According to PBEsol, rhombohedral Ti2Co3Al2 (No. 160) has an E_f of -0.15 eV/atom.